Calculated properties

Within DFT (r2SCAN), a (10-12)-oriented surface of Ti3GaN2 (#194) is found to have a surface energy of 1.97 J/m2.
A (0001)-oriented surface of TlAgCa (#187) was studied in DFT (r2SCAN), where its surface energy equals 0.71 J/m2.
Within DFT (r2SCAN), the (100) surface of Fe2TiGa (Fm-3m) is found to have a surface energy of 1.93 J/m2.
Within r²SCAN+rVV10, a (0 0 1)-oriented surface of AlGa3N4 (#6) is found to have a surface energy of 2.11 J/m2.
A (0001)-oriented surface of Hg3Ca (#194) was studied in DFT (r2SCAN), where its surface energy equals 0.54 J/m2.
Within DFT (r2SCAN), the (112) surface of CaCu6Ge2 (Cmcm) (remark: perhaps lowered by a distortion) is found to have a surface energy of 1.12 J/m2.
Within DFT (r2SCAN), a (0 1 5)-oriented surface of Pd2V (#71) is found to have a surface energy of 1.90 J/m2.
The (102) surface of BiCuOTe (P4/nmm) was studied in DFT (r2SCAN), where its surface energy equals 0.33 J/m2.
A (1 0 1)-oriented surface of CuGeAs2 (#122) was studied in DFT (r2SCAN), where its surface energy equals 0.73 J/m2.
The (10-12) surface of TiCrC2 (P63/mmc) was studied in DFT (r2SCAN), where its surface energy equals 2.38 J/m2.
Within DFT (r2SCAN), the (011) surface of W2N3 (Cm) is found to have a surface energy of 2.40 J/m2.
The (100) surface of pyrochlore Bi2Sn2O7 (Fd-3m) was studied in DFT (r2SCAN), where its surface energy equals 1.17 J/m2.
A (10-11)-oriented surface of Ti4GeN3 (#194) was studied in DFT (r2SCAN), where its surface energy equals 1.84 J/m2.
Within DFT (r2SCAN), a (1 1 1)-oriented surface of AlBaLiF6 (#14) is found to have a surface energy of 0.51 J/m2.
The (001) surface of PrRh2Ge2 (I4/mmm) was studied in DFT (r2SCAN), where its surface energy equals 1.23 J/m2.
Within r²SCAN+rVV10, the (103) surface of Cu2TeCl (I-42d) (remark: perhaps lowered by a distortion) is found to have a surface energy of 0.24 J/m2.
Within DFT (r2SCAN), the (102) surface of Nb2V (I4/mmm) is found to have a surface energy of 2.35 J/m2.
Within DFT (r2SCAN), a (1 1 2)-oriented surface of Ni9Mn2Nb (#123) is found to have a surface energy of 2.39 J/m2.
A (4 0 -3)-oriented surface of GaCo2Fe8 (#12) was studied in DFT (r2SCAN), where its surface energy equals 2.41 J/m2.
Within DFT (r2SCAN), a (1 7 0)-oriented surface of MnLaSi2 (#63) is found to have a surface energy of 1.19 J/m2.
Within DFT (r2SCAN), a (1 0 2)-oriented surface of NiUAs2 (#129) is found to have a surface energy of 1.13 J/m2.
A (1 1 0)-oriented surface of Ga2SrSi2O8 (#62) was studied in DFT (r2SCAN) (remark: perhaps lowered by a distortion), where its surface energy equals 0.91 J/m2.
A (01-13)-oriented surface of hexagonal perovskite Nb4Ba5O15 was studied in DFT (r2SCAN), where its surface energy equals 0.85 J/m2.
A (1 3 2)-oriented surface of In5P3S3 (#25) was studied in r²SCAN+rVV10, where its surface energy equals 0.73 J/m2.